When MnGa<sub>3</sub>O<sub>6</sub> (P1) is calculated with r²SCAN+U, the density is 6.08 g/cm³.
We ran r2SCAN on Ta2CuB2 (C2/m) and found that its magnetic moment is 0.00 μB per atom.
We ran r²SCAN+U on FeAlO<sub>3</sub> (P2/c) and found that its magnetic moment is 0.00 μB per atom. Experimentally, FeAlO3 (orthorhombic, Pna21) has a saturation moment per atom of 0.08 μB (powder, approximate, spontaneous magnetization per Fe).
We ran r2SCAN on Fe<sub>3</sub>Ga<sub>5</sub>O<sub>12</sub> (P-3m1) and found that its bulk modulus is 206 GPa.
When rubidium metaphosphate (C2/c) is calculated with an optimally tuned hybrid (PBE-based), the tuned share of exact exchange at short range is 36.5 % and the spread of the Wannier function that it's tuned on is 0.88 Å².
We ran r²SCAN+rVV10 on TiCoZnSb<sub>2</sub> (I4/mmm) and found that its formation energy is -0.16 eV per atom.
When the (051) face of Li<sub>5</sub>MgSbTe<sub>2</sub> (Imm2) is calculated with r²SCAN+rVV10, the surface energy is 0.41 J/m².
When CoNbN<sub>2</sub> (P6<sub>3</sub>mc) is calculated with r2SCAN, the formation energy is -0.55 eV per atom.
When LiNdCu<sub>2</sub>O<sub>4</sub> (P4/mmm) is calculated with r2SCAN, the density is 5.71 g/cm³.
We ran r2SCAN on MgPdC (P1) and found that its volume is 13.5 Å³ per atom.
When V<sub>4</sub>O<sub>9</sub>(OH) (Aem2) is calculated with r²SCAN+U, the density is 3.28 g/cm³ and the energy above competing phases is 38 meV/atom.
We ran r2SCAN on Zr<sub>5</sub>O<sub>3</sub> (C2/m) and found that its formation energy is -2.12 eV per atom.
We ran r2SCAN on BaMg<sub>2</sub>Fe<sub>2</sub>Cu<sub>2</sub>P<sub>4</sub> (I4mm) and found that its density is 4.92 g/cm³, its cohesive energy is 3.89 eV/atom and its states at Fermi level is 0.335 per eV per atom.
We ran r²SCAN+rVV10 on RuIrTaSe6 (P-31c) and found that its magnetic moment is 0.00 μB per atom.
We ran rev-vdW-DF2 on Cs<sub>2</sub>BaTiSe<sub>5</sub> (P2<sub>1</sub>2<sub>1</sub>2<sub>1</sub>) and found that its volume is 31.6 Å³ per atom.
We ran r²SCAN+rVV10 on CoGeS<sub>4</sub> (R-3m) and found that its volume is 17.3 Å³ per atom.
When Na2Ni3TiO6 (C2/m) is calculated with r2SCAN, the shear modulus is 90 GPa and the Young's modulus is 226 GPa.
We ran AFQMC on cohesion (with the RPA's size correction) on BaMgAsF (R-3m) and found that its cohesive energy by AFQMC is 4.03 eV per atom and its share of the cohesive energy that comes from correlation is 32 %.
When L12 TiZn<sub>3</sub> is calculated with r2SCAN, the largest atomic moment is 0.70 μB, the magnetisation is 0.00 T, the size of the spin polarisation at Fermi level is 0.00 % and the lead of parallel spins over the best other order is -25.7 meV per magnetic atom.
When MnFe3Sc4O12 (P31m) is calculated with r²SCAN+U, the formation energy is -2.85 eV per atom.
We ran r2SCAN on FeBeSi (P6<sub>3</sub>/mmc) and found that its largest atomic moment is 1.42 μB, its magnetisation is 0.47 T, its size of the spin polarisation at Fermi level is 5 % and its lead of parallel spins over the best other order is 14.7 meV per magnetic atom.
When Ba<sub>2</sub>Sn (Pnma) is calculated with r2SCAN, the magnetic moment is 0.00 μB per atom.
When HfAsTe (Immm) is calculated with r²SCAN+rVV10, the magnetic moment is 0.00 μB per atom.
When Fe<sub>2</sub>Rh (Cmmm) is calculated with r2SCAN, the formation energy is -0.20 eV per atom.
We ran r²SCAN+rVV10 on Zn<sub>2</sub>Nb<sub>2</sub>Te<sub>5</sub> (P1) and found that its largest atomic moment is 1.09 μB, its magnetisation is 0.00 T and its size of the spin polarisation at Fermi level is 0.00 %.
We ran r2SCAN on CaSc<sub>2</sub>S<sub>4</sub> (Pnma) and found that its formation energy is -2.28 eV per atom.
When Ca<sub>4</sub>SiO<sub>2</sub> (Pnma) is calculated with r2SCAN, the formation energy is -1.83 eV per atom.
We ran r2SCAN on Sc<sub>2</sub>NiPt<sub>2</sub>Si<sub>2</sub> (Pbam) and found that its volume is 15.2 Å³ per atom.
We ran PBEsol on Ta<sub>2</sub>AsTe<sub>2</sub> (R-3m) and found that its density is 9.70 g/cm³, its energy above competing phases is 185 meV/atom and its states at Fermi level is 0.51 per eV per atom.
When S (Pnnm) is calculated with HSE06+D3, the calculated least direct gap is 3.29 eV, the density is 2.14 g/cm³ and the energy above competing phases is 12 meV/atom. Experiment gives it a density of 2.02 g/cm³ (cyclododecasulfur (S12), orthorhombic, single crystal, X-ray).
We ran r2SCAN on NaAgSiF<sub>6</sub> (Immm) and found that its formation energy is -2.79 eV per atom.
We ran r²SCAN+rVV10 on NiVTeS<sub>3</sub> (P2/m) and found that its formation energy is -0.68 eV per atom.